According to r2SCAN, V4Ru8Ga3Si (Pmmm, #47) ([010] axis strained uniaxially by -3%) has a calculated E_g of 0.00 eV.
According to r2SCAN, Ca2La2Pd2CuAg (Cm) (at 1 GPa) has a calculated E_g of 0.00 eV.
At the r2SCAN level, MgPd3 (P6_3/mmc, #194) shows a calculated E_g of 0.00 eV.
At the PBEsol level, Cd2HgSe2Te (Cm, #8) shows a calculated E_g of 0.00 eV.
At the r2SCAN level, CoPt2Pd (P4/mmm, #123) (+−+− spin arrangement) shows a calculated E_g of 0.00 eV.
According to MS1, Cu4As6N12O (I-43m) has a calculated E_g of 0.00 eV.
At the DD-r2SCANH level, CsRbWO4 (I-4, #82) (cell parameters taken from CsRbOsO4) shows a calculated E_g of 8.38 eV.
At the HSE06 level, NbV2Si (Ama2, #40) (biaxial ε_∥ = +1%, (100) plane) shows a calculated E_g of 0.00 eV.
At the HSE06 level, ordered Cd0.25Hg0.75S0.5Te0.5 (R3m, #160) ([1-100] axis strained uniaxially by -1%) shows a calculated E_g of 0.00 eV.
According to r2SCAN+D3(BJ), SbS (F-43m, #216) has a calculated E_g of 0.00 eV.
According to DD-r2SCANH, lanthanum tantalate (Pbca, #61) (under biaxial strain of +2.4% in the (001) plane, other dimensions fixed) has a calculated E_g of 5.32 eV.
At the PBEsol level, 2H-zinc selenide ([11-20] axis strained uniaxially by +1.5%) shows a calculated E_g of 1.23 eV. As measured, unstrained ZnSe (wurtzite, P63mc) has a band gap of 2.8 eV.
According to GW (G0W0@PBEsol), K2MgCl2I2 (I4/mmm) (at 2 GPa) has a calculated E_g of 6.14 eV.
According to PBEsol+DMFT, γ-manganese sulfide (P6_3mc, #186) (at a pressure of 6 GPa) (remark: not the ground state) has a calculated E_g of 0.00 eV.
At the HSE06@PBE level, IrTe6Br3 (R-3c, #167) ([0001] axis strained uniaxially by -0.75%) shows a calculated E_g of 1.61 eV.
According to HSE06, chromium gallium carbide MAX phase has a calculated E_g of 0.00 eV. When Cr2GaC (P63/mmc) is measured, the band gap is 0 eV (Cr2AlC type, a metal, no gap).
At the LDA level, Ca2Ag7AuP4 (Pm) (+1.2% biaxial strain in the (001) plane) shows a calculated E_g of 0.00 eV.
According to GLLB-SC, BeMg2SeTe2 (Imm2, #44) (under biaxial strain of +2.4% in the (010) plane, other dimensions fixed) has a calculated E_g of 3.40 eV.
At the PBEsol level, ordered In0.375Ga0.5Al0.125P (Pm, #6) ([100], [010] shear strain component = +4.5%) shows a calculated E_g of 0.91 eV.
According to HSE06, scheelite-type LuVO4 (I41/a) (+1.5% shear strain between [001] and [100]) has a calculated E_g of 4.14 eV. In the lab, unstrained LuVO4 (I41/amd) shows a band gap of 3.8 eV (single crystal).
At the r2SCAN+D3(BJ) level, zirconium triselenide (Cmcm, #63) shows a calculated E_g of 0.56 eV. As measured, ZrSe3 (ZrSe3 type, P21/m) has an optical gap of 1.25 eV.
At the HSE06 level, Na2FeGeS4 (C2) (spins 120° spiral) shows a calculated E_g of 2.61 eV.
At the DSH level, HfH2S2 (C2/m, #12) shows a calculated E_g of 2.48 eV.
According to HSE06, YGe3 (Cmcm, #63) (at a pressure of 4 GPa) has a calculated E_g of 0.00 eV.